Calculated properties

crystal  symmetry  theory  remark  highest-frequency Γ mode without LO–TO splitting [1/cm]
SrMgAuAg  R3m  PET-OMAD-S (machine-learned potential)  without LO-TO splitting  258
TaCoCuAl  F4̄3m  EAM (force field)  without LO-TO splitting  261
Ba₂Pd₆GaAs  R3̄m  DFT (PBEsol)  without LO-TO splitting  289
FePd₃Cu  Cmcm  PET-OMat-S (machine-learned potential)  without LO-TO splitting  229
HfTi₂VO₈  Immm  SevenNet-l3i5 (machine-learned potential)  without LO-TO splitting  772
HgZn₂S₂Se  P3m1  Stillinger-Weber (force field)  without LO-TO splitting  433
GaAl₂N₂P  P3m1  PET-OMAD-S (machine-learned potential)  without LO-TO splitting  705
CsPdBr3  C2/c  PET-OMAD-S (machine-learned potential)  without LO-TO splitting  260
MnFe₃Co  Cmmm  DFT (PBEsol)  without LO-TO splitting  333
hR24-WB3  R-3m  SevenNet-0 (machine-learned potential)  without LO-TO splitting  888
Rh₃GeBi₂  Cmc2₁  MACE-MPA-0 (machine-learned potential)  without LO-TO splitting  200
CaYIr  F4̄3m  DFT (PBEsol)  without LO-TO splitting  218
Cs₂AuMnBr₆  I4/mmm  PET-OMat-S (machine-learned potential)  without LO-TO splitting  272
NiZn13  C2/m  DFT (PBEsol)  without LO-TO splitting  251
Ti₂Pt₃Zn  C2/m  MACE-MPA-0 (machine-learned potential)  without LO-TO splitting  241
HfZrAsP  R3m  PET-OMat-S (machine-learned potential)  without LO-TO splitting  372
MgCd₄S₃Te₂  I4̄m2  PET-OMat-S+D3(BJ) (machine-learned potential)  without LO-TO splitting  308
KBa2BiO5  Immm  DFT (PBEsol)  without LO-TO splitting  545
Co₂PdNi  P6̄m2  EAM (force field)  without LO-TO splitting  298
In₁₀Sn₄Bi  I4/m  DFT (PBEsol)  without LO-TO splitting  129
Ni₂AuCu  I4̄m2  MACE-MPA-0 (machine-learned potential)  without LO-TO splitting  216
K₂CuIrH₆  P3̄m1  MACE-MPA-0 (machine-learned potential)  without LO-TO splitting  1886
HfPdGa2  Pnma  PET-MAD-S 1.6 (machine-learned potential)  without LO-TO splitting  244
MgPd₂As  Pnma  PET-MAD-S 1.6 (machine-learned potential)  without LO-TO splitting  255